Simulation summary

Within HISS, a V_O defect in the vicinity of the interface between Al2O3 and the As-terminated (001) surface of In0.5Ga0.5As (1.0 Å into the amorphous Al2O3 from interface 1, the upper As-terminated (001) face of In0.5Ga0.5As against Al2O3) (remark: one site in one model; shallow levels aren't counted; includes a wider rearrangement of the stack) is found to have a defect charge q stable over the whole In0.5Ga0.5As bandgap of 0.00 e.